Calculated properties

A Cl substitutional on N in wurtzite AlN (defect charge of +2) was studied in r²SCAN, where its shortest Cl–Al distance around Cl (×3) equals 2.28 angstrom, its Cl–Al bond-stretching stiffness for each of the 3 Al atoms closest to Cl equals 4.8 eV/Å², its Cl–Al distance (4th nearest Al atom) equals 2.48 angstrom and its bond-stretching force constant k between Cl and its 4th closest Al atom equals 1.1 eV/Å².